Simulation summary

crystal	symmetry	case	functional	result	expt.
wurtzite magnesium telluride	#186	Li at the Mg position (Li_Mg), doped with 12.5% lithium	PBEsol+D3(BJ)	theoretical width of the largest electronic gap close to EF 2.385 eV; theoretical energy separation between the highest filled and lowest empty states 0.000 eV	undoped MgTe (β, wurtzite, P63mc): band gap 3.49 eV (direct)
MnTiF6	Fm-3m	(001) surface, 4.0 Å film	HISS	highest spin magnetic moment among all atomic sites 4.409 μ_B	-
ZrNb₁₁Mo₂₀	#139	-	HSE	density of electronic states g(E) within roughly 0.4 eV on either side of the Fermi level 0.506 states/eV per atom	-
ZnTiSiO₅	#9	Al at the Zn position (Al_Zn), 1 in every 4 substituted	SevenNet-l3i5 (machine-learned potential)	energy of substitution -2.5 eV	-